Calculated properties

KNaBiSbSe4 (No. 5) | DFT-HSE06 | calculated E_g 1.48 eV
K2LiNbO4 (potassium lithium niobium oxide) (No. 4) | G0W0 with spin-orbit coupling | calculated E_g 7.03 eV